| compound | case | method | remark | result |
|---|---|---|---|---|
| a free-standing (100) film of 6 cation layers cut from polar orthorhombic (Pca21) HfO2 | polar axis c, 1×2 cell, bare | r²SCAN+rVV10 | not checked against measurements | cation layer 1 effective coordination number (layers numbered from the surface, mean of top and bottom) 4.9; cation layer 2 effective coordination number (layers numbered from the surface, mean of top and bottom) 6.2; cation layer 3 effective coordination number (layers numbered from the surface, mean of top and bottom) 6.6 |
| t-Hf₀.₅Zr₀.₅O₂ (100) slab in vacuum (P42/nmc, 8 cation layers) | indices based on a 3.6 × 3.6 × 5.2 Å unit cell, layered Hf/Zr ordering, bare surfaces | r²SCAN+rVV10 | not checked against measurements; the film left that phase as it relaxed, and what it became depends on the search | cation layer 1 effective coordination number (layers numbered from the surface, mean of top and bottom) 5.6; cation layer 2 effective coordination number (layers numbered from the surface, mean of top and bottom) 6.5; cation layer 3 effective coordination number (layers numbered from the surface, mean of top and bottom) 6.3; cation layer 4 effective coordination number (layers numbered from the surface, mean of top and bottom) 6.4 |
| a free-standing (111) film of 5 cation layers cut from monoclinic (P21/c) ZrO2 | 2×1 cell, bare | r²SCAN+rVV10 | not checked against measurements | cation layer 1 effective coordination number (layers numbered from the surface, mean of top and bottom) 5.5; cation layer 2 effective coordination number (layers numbered from the surface, mean of top and bottom) 6.7; cation layer 3 effective coordination number (layers numbered from the surface, mean of top and bottom) 6.7 |
| isolated slab of 6 cation layers cleaved from bulk brookite TiO₂ parallel to (210) | indexed with a = 9.2 Å, b = 5.4 Å, c = 5.1 Å, no adsorbates | r²SCAN+rVV10 | not checked against measurements | cation layer 1 effective coordination number (layers numbered from the surface, mean of top and bottom) 5.1; cation layer 2 effective coordination number (layers numbered from the surface, mean of top and bottom) 5.8; cation layer 3 effective coordination number (layers numbered from the surface, mean of top and bottom) 5.8 |